DFT results

With rev-vdW-DF2, we obtain for MgGe2 in P42/mnm a D(E) averaged from about 0.2 eV below to about 0.2 eV above E<sub>F</sub> of 0.544 states/eV per atom.